Computed values

According to transition-state theory on ωB97M-V//r²SCAN+rVV10, the ligand transfer O* + WOF4 → O-WOF3* + F*, which hands F to a top Zn atom (originally bonded to 3 O) on adsorbate-free wurtzite ZnO(10-10) (1.34 nm² cell) (remark: not checked against measurements; a higher saddle may lie on the way) has a log10(k/s⁻¹) from the adsorbed state at 150 °C of 6.7, a log10(k/s⁻¹) from the adsorbed state at 250 °C of 7.9 and a log10(k/s⁻¹) from the adsorbed state at 350 °C of 8.7.
At the r²SCAN+rVV10 on rev-vdW-DF2 geometries level, an ordered monolayer of the carboxylic acid C19H38O2 (R-COOH → RCOO* + ½ H2, R = octadecyl) on pristine (111) facet of Al (4.15 molecules per nm², 2 per cell) (remark: this kind of calculation missed its lab check; such changes were mostly too negative; a thicker slab binds a little more weakly) shows a Φ_coated − Φ_uncoated of -1.73 eV.
According to binary-encounter-Bethe (BEB) theory on G0W0 levels//ωB97X-D3(BJ), gaseous ZrMeCl2 (name: dichloro(methyl)zirconium) (remark: not checked against measurements) has a total electron-impact ionization cross section Q_ion(8 eV) of 0.0357 Å², a total electron-impact ionization cross section Q_ion(10 eV) of 0.299 Å², a total electron-impact ionization cross section Q_ion(12 eV) of 0.749 Å², a total electron-impact ionization cross section Q_ion(15 eV) of 2.95 Å², a total electron-impact ionization cross section Q_ion(20 eV) of 6.73 Å² and a total electron-impact ionization cross section Q_ion(30 eV) of 11.4 Å².
At the LC-ωPBE-D3(BJ)/SMD//B3LYP-D4 with no outer waters level, the aqueous conversion of [Fe(C2O4)2(H2O)2]²⁻ (octahedral, quintet, ligand bound by 4 carboxyl O) to [Fe(C2O4)2(H2O)]²⁻ (trigonal bipyramidal, quintet, ligand bound by 4 carboxyl O) (balanced by liquid water; ligand, in any protonation state: oxalate) (remark: not checked against measurements) shows a standard Gibbs energy change at 25 °C of 1.6 kJ mol⁻¹.
According to rev-vdW-DF2, the band of the bend of OH bonded to Si (mixed with the motion of the slab's own bonds; Si-O stretch of OH bonded to Si; 9 modes per cell) on OH-modified Si(111) with one Si–OH bond at every surface Si atom (1.2 nm² cell) (remark: not checked against measurements; an idealized termination) has an IR band intensity per simulation cell (electric field along the surface normal) of 300 km/mol.
According to DD-PBE0 on HSE06 geometries, Ta_{Hf}-Mg_{Hf} in HZO (Pc, no. 7) (polar orthorhombic phase, Hf and Zr in alternate (001) planes, charge -2, spin 1/2, about C1 symmetry, nucleus: Zr with 7 O at 2.04 to 2.27 Å, 3.41 Å from the atom with the most spin) (remark: hardly checked against measurements for such a metal; the isotropic part is numerically unsure by about 3 MHz; the isotropic part lacks core polarization) has an a_iso(⁹¹Zr) of -9.21 MHz.
According to r²SCAN-D4//ωB97X-D3(BJ), the gas-phase ion-pair formation e⁻ + Si(NMe2)3(OMe) → Si(NMe2)2(OMe)⁻ + NMe2⁺ (rearranged) + e⁻ (remark: not checked against measurements) has a 0 K thermochemical limit for the reaction of 8.96 eV.
At the HSE06 ΔSCF on r²SCAN geometries level, Ge_{C}-Al_{C} in diamond (carbon) (charge +1, atom: C with 3 C at 1.51 to 1.53 Å and 1 Ge at 1.82 Å, 1.8 Å from the defect) (remark: such values missed their lab check; one k-point can split like atoms by about 0.3 eV) shows a C 1s core-level shift (CLS) referenced to the ideal bulk crystal of -0.57 eV.
At the LC-ωPBE-D3(BJ)/SMD//B3LYP-D4 level, the reaction H3PO4 + Cd(OH)(SeH)(H2O)2 → P(O)(OH)2(OCd(OH)(H2O)2) + SeH2 in aqueous solution (undissociated molecules at 1 mol/L in pure water, no explicit solvent) (remark: checked against only a few measurements) shows a reaction Gibbs energy ΔrG at 25 °C of 2.9 kJ mol⁻¹.
At the r²SCAN+rVV10 on rev-vdW-DF2 geometries level, an ordered monolayer of the phosphonic acid C8H19O3P (R-PO(OH)2 → RPO3H* + ½ H2, R = octyl) on bare tetragonal W2N(001), of the β-Mo2N type (3.64 molecules per nm², 2 per cell) (remark: this kind of calculation missed its lab check; such changes were mostly too negative) shows a Φ_coated − Φ_uncoated of -1.96 eV.
At the HISS level, the point defect Mg_{Ti} in antiferrodistortive strontium titanate (net spin 1 μB at charge -1 and 0 μB at charge -2) (remark: one charge is never the lowest (negative U); depends on the cell's size; may include a distortion of the host itself) shows a mass-weighted atomic displacement between the relaxed -1 and -2 charge states of 3.03 amu^½ Å and a maximum atomic displacement between charge states -1 and -2 of 0.21 Å.
According to GGA-PBEsol, the band of the C-H stretch of CH3 bonded to three Mo (the 3rd highest in wavenumber of 3 such; one mode per cell) at the reacting site after the step InMe3 → InMe2* + Me* on bare Mo(110) (1.1 nm² cell) (remark: the product may have lower forms) has an avg. bond length (stretching bonds) of 1.149 Å.
According to r²SCAN-D4//ωB97X-D3(BJ), the gas-phase abstraction Mo((CH3)3CN)2Cl2 + SiH3 → Mo((CH3)3CN)2Cl + SiH3Cl (remark: the same calculation in ωB97M-V missed its lab check on transition metals' reaction enthalpies) has a heat of reaction ΔH at 298 K of -21.3 kJ mol⁻¹.
According to ωB97X-D3(BJ), the transition state of the gas-phase protolysis PtF6 + HBr → PtBrF5 + HF (triplet path, step 2 of 2) has a r_H–F (bond formed during the reaction) of 0.95 Å and a H-F Mayer bond order (bond formed by the reaction) of 0.89.
At the harmonic transition-state theory on r²SCAN+rVV10//rev-vdW-DF2 level, the reaction Co(Me-amd)* + O* → Co* + CH3NC(CH3)(O)NCH3* on Co(0001) (Me-amd: N,N'-dimethylacetamidinate) (remark: the same calculation in rev-vdW-DF2 missed its lab check on barriers) shows a log10 k_fwd (s⁻¹ per site, unit coverages) at 200 °C of -2.8, a log10 k_fwd (s⁻¹ per site, unit coverages) at 300 °C of -0.1, a log10 k_fwd (s⁻¹ per site, unit coverages) at 400 °C of 1.8 and a log₁₀(k_−1/s⁻¹), reverse step, per site with θ = 1 for each reacting adsorbate, T = 300 °C of 12.8.
At the r²SCAN+rVV10 level, the band of the C-C stretch of CH bonded to two C and Ru (mixed with the bend of CH bonded to two C and Ru; the higher in wavenumber of 2 such; one mode per cell) at the reacting site before the step C5H5* + H* → CpH (earlier: CpH dissociates at a bond to H) on pristine Ru(0001) slab (1.0 nm² cell) shows an avg. bond length (stretching bonds) of 1.451 Å, a Cartesian IFC between the bonded atoms in the bond direction of 23.6 eV/Å² and a weight of the assigned motion in the band of 50 %.